KNa2Ga3Te6 [C2/m, no. 12] | r2SCAN (remark: doubtful: the cell and its end members may not have kept one structure) | energy of mixing from NaGaTe2 and KGaTe2 in the R-3m structure: 6.380 meV/atom
YPd6Sb4 [P-6m2], neutral Sb vacancy (6-fold site), 33-atom cell, from the pure elements | PBEsol | formation energy: 1.30 eV